WC gives Al₂InP₃ (space group Immm) a DOS within ~0.2 eV of E_F of 0.448 states/eV per atom.

PET-MAD-S 1.6+D3(BJ) (machine-learned potential) gives PtCl3I (space group C2/m) (-2.4% biaxial strain in the (001) plane) (remark: doubtful) a strain-induced change in total energy of 5.011 meV per atom and an average in-plane stress (σ_xx + σ_yy)/2 (tensile > 0) of -1.302 GPa.

PET-MAD-S 1.6 (machine-learned potential) gives ZnPd₂MgLa (space group I-4m2) a G_VRH of 18.74 GPa, a VRH Young's modulus of 52.23 GPa, an elastic stiffness constant C11 of 97.57 GPa, an elastic stiffness constant C12 of 67.91 GPa, an elastic stiffness constant C13 of 76.46 GPa and an elastic stiffness constant C33 of 101.4 GPa.

DFT (r2SCAN) gives TiNb2TaC4 (space group Pmmm) a lattice parameter a of 3.140 angstrom, a b-axis length of 4.448 angstrom, a c of 6.279 angstrom, a density of 8.762 g/cc and an average nearest-neighbor distance ⟨d_NN⟩ of 2.209 angstrom.

DFT (LDA) gives Pd₃TeSe₅ (space group P3m1) a DOS within ~0.2 eV of E_F of 0.461 states/eV per atom.

TASK predicts that BaCsF₃ (space group R3c) has a calculated band-gap energy of 9.3 eV.

r2SCAN+D4 gives Mg₂SrTeO₆ (space group R-3) (at 2.5 GPa) (remark: without LO-TO splitting) a highest-frequency Γ mode without LO–TO splitting of 771 cm-1.

DSH predicts that Bi₂CaO₆ (space group P-31m) (ε_biax = -1% in the (0001) plane) has a calculated minimum vertical band gap of 4.479 eV.